First-principles data

Q: What does DFT (r2SCAN) give for perovskite potassium nickel trifluoride (+0.75% biaxial strain in the (001) plane) (remark: doubtful)?
A: The direction-averaged hole mass m$_h$ (harmonic mean) is 8.362 mₑ.

Q: What does DFT (PBEsol) give for BaCrO$_4$ (barium chromate) (I4$_1$/a) (-1.5% uniaxial strain along [100]) (remark: doubtful)?
A: The direction-averaged hole mass m$_h$ (harmonic mean) is 2.348 mₑ.

Task: estimate the DFT-LDA result for CdLiBN$_2$ (I-4m2).
Answer: direction-averaged hole mass m$_h$ (harmonic mean) 0.882 mₑ, arithmetic mean of the Voigt and Reuss shear moduli 17.49 GPa, modulus of elasticity (Hill average) 49.35 GPa, elastic stiffness c11 116.5 GPa and elastic stiffness c12 64.72 GPa

Task: estimate the hybrid DFT (HSE06) result for GaCuCl$_4$ (I-4) (remark: doubtful).
Answer: direction-averaged hole mass m$_h$ (harmonic mean) 7.380 mₑ